Simulation summary

With DFT (r2SCAN), we obtain for TiW2Co (Imm2) an electronic DOS in a window of about ±0.2 eV centered on the Fermi energy of 0.656 states/eV per atom, a mean Fermi velocity ⟨vF⟩ of 3.858 10⁵ m/s, an electron spin polarization in an energy window around EF of 10.51 % and a highest spin moment of any atom of 1.672 μB.
With PBEsol+SOC, we obtain for Ti3Pt2Au (P4/mmm) an electronic DOS in a window of about ±0.2 eV centered on the Fermi energy of 1.218 states/eV per atom.
With DFT (r2SCAN), we obtain for Sn2Pb3Si3 (Cmm2) (+0.5% equibiaxial strain in (001)) an electronic DOS in a window of about ±0.2 eV centered on the Fermi energy of 0.112 states/eV per atom, an E(ε) − E(0) of 0.338 meV per atom and a mean in-plane stress (negative in compression) of 0.348 GPa.
With rMS-RPBEl, we obtain for LuZr3N4 (Cmmm) an electronic DOS in a window of about ±0.2 eV centered on the Fermi energy of 0.265 states/eV per atom.
Calculations on MoPt2-type WPt2 (at p = 8 GPa) with rev-vdW-DF2 yield an electronic DOS in a window of about ±0.2 eV centered on the Fermi energy of 0.544 states/eV per atom and a mean Fermi velocity ⟨vF⟩ of 5.782 10⁵ m/s.
With TPSS, we obtain for NaCl-type ScSe an electronic DOS in a window of about ±0.2 eV centered on the Fermi energy of 0.612 states/eV per atom and a mean Fermi velocity ⟨vF⟩ of 6.556 10⁵ m/s.
Calculations on Ba2Zn3 (P-3m1) with HSEsol+SOC yield an electronic DOS in a window of about ±0.2 eV centered on the Fermi energy of 0.640 states/eV per atom.
With BEEF-vdW, we obtain for HfNb3C2P2 (P3m1) an electronic DOS in a window of about ±0.2 eV centered on the Fermi energy of 0.255 states/eV per atom.
Calculations on MoMn2Al (Fm-3m) (-4.5% biaxial strain in the (001) plane) with DFT-PBEsol yield an electronic DOS in a window of about ±0.2 eV centered on the Fermi energy of 0.865 states/eV per atom, a mean Fermi velocity ⟨vF⟩ of 2.397 10⁵ m/s, an electron spin polarization in an energy window around EF of -48.25 %, a highest spin moment of any atom of 0.529 μB, an E(ε) − E(0) of 63.41 meV per atom and a mean in-plane stress (negative in compression) of -18.07 GPa.
With DFT (r2SCAN), we obtain for Hf6CNO (P312) (-1.5% uniaxial strain along [1-100]) an electronic DOS in a window of about ±0.2 eV centered on the Fermi energy of 0.603 states/eV per atom, an E(ε) − E(0) of 3.130 meV per atom and a uniaxial stress (+ tensile, − compressive) of -4.231 GPa.
Calculations on AuSn (P21/m) with LAK yield an electronic DOS in a window of about ±0.2 eV centered on the Fermi energy of 0.394 states/eV per atom and a mean Fermi velocity ⟨vF⟩ of 10.65 10⁵ m/s.
With LDA (VWN), we obtain for Ta3Cu2 (I4/mmm) an electronic DOS in a window of about ±0.2 eV centered on the Fermi energy of 0.586 states/eV per atom.
With hybrid DFT (HSE06), we obtain for LaPtAs (P-6m2) an electronic DOS in a window of about ±0.2 eV centered on the Fermi energy of 0.259 states/eV per atom and a mean Fermi velocity ⟨vF⟩ of 3.940 10⁵ m/s.
With hybrid DFT (HSE06), we obtain for Ti4ZnInC2 (P-6m2) an electronic DOS in a window of about ±0.2 eV centered on the Fermi energy of 0.387 states/eV per atom.
With DFT-PBEsol, we obtain for HfTiZnIn (P4mm) an electronic DOS in a window of about ±0.2 eV centered on the Fermi energy of 0.922 states/eV per atom, a mean Fermi velocity ⟨vF⟩ of 2.737 10⁵ m/s, a Hill-averaged shear modulus GH of 53.05 GPa, a Young's modulus (Voigt–Reuss–Hill average) of 137.6 GPa, a C11 of 164.5 GPa and a C12 of 85.53 GPa.
With HSEsol+SOC, we obtain for V3Mo2Rh (P4/mmm) (on the lattice of Ta3Mo2Rh) an electronic DOS in a window of about ±0.2 eV centered on the Fermi energy of 0.514 states/eV per atom.